Formula & Space group & System & Theory & Remark & Result \\
\hline
orthorhombic TiAl$_2$ & Cmmm, #65 & antisite Ti on the Al sublattice, Al at 4j, with b > a & RPBE + defect scattering theory & not checked against measurements & Δρ$_0$,avg/c in the dilute limit 50.8 μΩ cm per at.% \\
tetragonal AlRe$_2$ & I4/mmm, #139 & antisite Al on the Re sublattice & PBEsol + defect scattering theory & not checked against measurements & Δρ$_0$,avg/c in the dilute limit 35.2 μΩ cm per at.% \\
Pt2Al3 & P-3m1 & off-center C on Al's site, the 2d Al site & PBEsol + defect scattering theory & not checked against measurements & Δρ$_0$,avg/c in the dilute limit 17.7 μΩ cm per at.% \\
cubic Rh & Fm$\bar{3}$m, #225 & Ag substitutional & LAK + defect scattering theory & - & dρ_0/dc (c → 0) 2.31 μΩ cm per at.% \\